| Compound | Space group | Functional | Remark | Result |
|---|---|---|---|---|
| In4NPAs2 | I-4, tetragonal | PET-OMAD-S+D3(BJ) (machine-learned potential) | - | elastic modulus C44 43.63 GPa; polycrystalline Poisson's ratio ν (Hill average) 0.316; empirically predicted hardness HV 4.720 GPa; isotropic aggregate VP 4.445 km/s; S-wave velocity of the polycrystalline material 2.305 km/s; θD from the mean sound velocity 269.8 K |
| BaSr2ZrSn2O9 | P3m1 | rigid-ion Morse (force field) | - | elastic modulus C44 99.37 GPa; polycrystalline Poisson's ratio ν (Hill average) 0.258; isotropic aggregate VP 6.778 km/s; S-wave velocity of the polycrystalline material 3.873 km/s; θD from the mean sound velocity 532.4 K |
| HfRhBi | F-43m, cubic | DFT-LDA | - | elastic modulus C44 57.42 GPa; polycrystalline Poisson's ratio ν (Hill average) 0.328; isotropic aggregate VP 4.184 km/s; S-wave velocity of the polycrystalline material 2.117 km/s; θD from the mean sound velocity 256.7 K |
| Cd3Ag3Al2 | P-62m | PET-OMAD-S (machine-learned potential) | - | elastic modulus C44 10.81 GPa; polycrystalline Poisson's ratio ν (Hill average) 0.392; isotropic aggregate VP 3.538 km/s; S-wave velocity of the polycrystalline material 1.492 km/s; θD from the mean sound velocity 188.0 K |
| RbKAu2Se2 | P-3m1 | PET-OMat-S+D3(BJ) (machine-learned potential) | - | elastic modulus C44 14.60 GPa; polycrystalline Poisson's ratio ν (Hill average) 0.280; isotropic aggregate VP 3.113 km/s; S-wave velocity of the polycrystalline material 1.721 km/s; θD from the mean sound velocity 188.2 K |
| Sc2SeO | R-3m, rhombohedral | HSE06 hybrid DFT | - | elastic modulus C44 85.35 GPa; polycrystalline Poisson's ratio ν (Hill average) 0.222; isotropic aggregate VP 6.818 km/s; S-wave velocity of the polycrystalline material 4.076 km/s; θD from the mean sound velocity 542.1 K |
| Sc4SbS4 | I4/m | DFT (PBEsol) | - | elastic modulus C44 37.97 GPa; polycrystalline Poisson's ratio ν (Hill average) 0.264; isotropic aggregate VP 5.855 km/s; S-wave velocity of the polycrystalline material 3.317 km/s; θD from the mean sound velocity 401.8 K |
| NiAuAl2 | R3m, rhombohedral | EAM (force field) | doubtful: it relaxed to a cell whose proportions differ from the given one's by over 8% | elastic modulus C44 27.85 GPa; polycrystalline Poisson's ratio ν (Hill average) 0.366; isotropic aggregate VP 4.306 km/s; S-wave velocity of the polycrystalline material 1.981 km/s; θD from the mean sound velocity 266.0 K |